DFT results

Task: estimate the r²SCAN result for Mg3Te2I2 (space group P-3m1).
Answer: mean atomic volume 30.6 Å^3/atom

Task: estimate the r²SCAN result for Mg4UON4 (space group I4/m).
Answer: bulk modulus B 158 GPa

Task: estimate the HSE06 result for CsAuSn14Te14 (space group I4/m).
Answer: calculated E_gap 0.00 eV

Task: estimate the HSE06 result for HfAs2O5 (space group Pbcn).
Answer: calculated E_gap 4.05 eV

Q: What does r²SCAN+D4 give for La6(NH2)2As5 (space group P21/c)?
A: The ρ_calc is 5.48 g cm⁻³, the energy relative to the most stable decomposition products is 53 meV/atom and the electronic density of states at the Fermi level N(EF) is 0.21 per eV per atom.

Q: What does r²SCAN give for MoRe3C2 (space group P-6m2)?
A: The shear modulus is 257 GPa and the E is 633 GPa.

Q: What does r²SCAN give for Hf5As4 (space group C2/m)?
A: The mean atomic volume is 20.3 Å^3/atom.

Task: estimate the r²SCAN result for Hf12Re5Os4Ag5 (space group P4/mmm).
Answer: ρ_calc 15.74 g cm⁻³, energy relative to the most stable decomposition products -16 meV/atom, cohesive energy of the solid 6.62 eV atom⁻¹ and electronic density of states at the Fermi level N(EF) 0.36 per eV per atom

Task: estimate the r²SCAN+rVV10 result for Ag2CdSi2P4 (space group I-4).
Answer: mean atomic volume 20.3 Å^3/atom

Q: What does r²SCAN give for Ca2Ge3 (space group P21/m)?
A: The bulk modulus B is 55 GPa.

Task: estimate the r²SCAN result for Cu2AlO4 (space group Fd-3m).
Answer: largest atom-resolved magnetic moment 0.89 Bohr magnetons, saturation magnetization 0.52 T and absolute value of the spin polarization at EF 100 %

Task: estimate the r²SCAN result for SmZrO2N (space group Pmn21).
Answer: bulk modulus B 189 GPa

Q: What does r²SCAN+rVV10 give for Ba2Pt (0001) (space group R-3m)?
A: The surface energy γ is 0.27 J/m^2.

Task: estimate the the study of adsorption in HSE06+D4 (starting from r²SCAN's structures) result for CuMnTeO6 (001) (space group C2).
Answer: HSE06-D4 adsorption energy of H2O -1.15 eV, HSE06-D4 adsorption energy of NH3 -1.47 eV and adsorption energy of H2O relative to that of NH3 at the HSE06-D4 level 0.32 eV

Q: What does r²SCAN+rVV10 give for Pt2SnO6 (space group P-31m)?
A: The mean atomic volume is 12.0 Å^3/atom.

Q: What does r²SCAN give for Na4Cu6Mg2As4S13 (100) (space group I-42m)?
A: The surface energy γ is 0.34 J/m^2.

Q: What does r²SCAN give for BiIn2Te4 (100) (space group I4/m)?
A: The r2SCAN molecular adsorption energy of CH4 is -0.10 eV.

Q: What does r²SCAN+rVV10 give for ZrSn2O4 (space group P21/c)?
A: The formation energy is -2.42 eV atom⁻¹.

Task: estimate the r²SCAN+rVV10 result for Nb3TeBrCl6 (space group P3m1).
Answer: bulk modulus B 24 GPa

Q: What does PBEsol give for RbBa7Sc4Nb4O24 (210) (space group P-43m)?
A: The surface energy γ is 1.24 J/m^2.

Task: estimate the r²SCAN result for BaCo2P4 (211) (space group I4/mmm).
Answer: work function Φ 3.82 eV

Task: estimate the HSE06 result for Cu4GeSe4 (space group R3m).
Answer: calculated E_gap 0.00 eV

Q: What does r²SCAN give for Sc2Mn3Ge (space group Ama2)?
A: The net spin moment is 0.00 Bohr magnetons per atom.

Q: What does r²SCAN give for Zn4B6O12Te (space group I-43m)?
A: The mean atomic volume is 10.1 Å^3/atom.

Q: What does r²SCAN give for LiZnSiPN4 (space group I-4)?
A: The formation energy is -0.96 eV atom⁻¹.

Task: estimate the r²SCAN+U result for Mo7(PO4)6 (space group P-1).
Answer: largest atom-resolved magnetic moment 2.32 Bohr magnetons, saturation magnetization 0.00 T and energy change from FM to the most stable non-FM ordering -140 meV per magnetic atom

Q: What does r²SCAN give for Rb3TaO4 (space group Pnma)?
A: The self-trapping energy EST of a hole is 0.62 eV and the self-trapped hole level depth is 1.47 eV.

Q: What does r²SCAN give for Ta2Fe3AlSb (01-18) (space group R3m) (ISPIN = 1) (remark: may be polar)?
A: The surface energy γ is 2.60 J/m^2.

Q: What does r²SCAN+rVV10 give for CaAu3Ga4 (112) (space group P4/mmm)?
A: The work function Φ is 4.28 eV.

Task: estimate the HSE06 result for K2MgSnO4 (space group Pca21).
Answer: net spin moment 0.00 Bohr magnetons per atom

Task: estimate the r²SCAN+rVV10 result for CaPb2S3 (10-1) (space group C2/m).
Answer: surface energy γ 0.43 J/m^2

Q: What does r²SCAN+rVV10 give for CaSc2O4 (001) (space group Pnma)?
A: The VBM depth below vacuum is 6.01 eV.